Calculated properties

| Compound | Symmetry | Method | Remark | Highest magnetic moment on any atom [μ_B] | net magnetization [T] | Magnitude of the spin polarisation of the Fermi-level density of states [%] | Energetic preference for ferromagnetism over the lowest-lying alternative ordering [meV per magnetic atom] |
|---|---|---|---|---|---|---|---|
| Co₅Al₄Ge | P4/mmm | DFT (PBEsol) | the magnetic order is undecided | 0.54 | 0.12 | 36 | 1 |